{"compound": "CH3CH2OH* → CH2CH2OH* + H* on Mo(110) precovered with 10.7 F/nm²", "system": "A = 1.12 nm²", "method": "optB88-vdW//rev-vdW-DF2", "remark": "the same calculation in rev-vdW-DF2 missed its lab check on clean surfaces' barriers; the layer has a lower arrangement that the search missed; the layer rearranges into a higher form than its reference, and a lower one may exist; any barrier to entering the layer is left out", "energy of the transition state relative to the gas-phase reactant [eV]": -0.31}
{"compound": "reaction Ru(acac)2(CO)2* → Ru(acac)(CO)2* + acac* on Ru(0001) precovered with 7.5 H per nm²", "system": "1.59 nm² cell, acac: acetylacetonate", "method": "RPBE//rev-vdW-DF2", "remark": "any barrier to entering the layer is left out; the saddle is mainly another motion than the bond's breaking", "energy of the transition state relative to the gas-phase reactant [eV]": 1.55}
{"compound": "the reaction SiFI3* → SiI3* + F* on Si-terminated tetragonal MoSi2(112)", "method": "r²SCAN+rVV10//rev-vdW-DF2", "remark": "the same calculation in rev-vdW-DF2 missed its lab check; the path may rise further; a lower path, on which other bonds change too, may exist; the barrier may be far too high, as the path may not begin at the reactant's lowest pose; only an estimate, as no saddle converged", "energy of the transition state relative to the gas-phase reactant [eV]": 0.15}
{"compound": "reaction Al(C2H5)3* → Al(C2H5)2* + C2H5* on Al/Ni-terminated NiAl(110) precovered with 5.3 C2H5 per nm²", "system": "A = 0.94 nm²", "method": "optB88-vdW//rev-vdW-DF2", "remark": "the same calculation in rev-vdW-DF2 missed its lab check on clean surfaces' barriers; counts from the reactant's rearranged layer; the top may be too high, as its layer is in a higher form than the reactant's", "energy of the transition state relative to the gas-phase reactant [eV]": 1.11}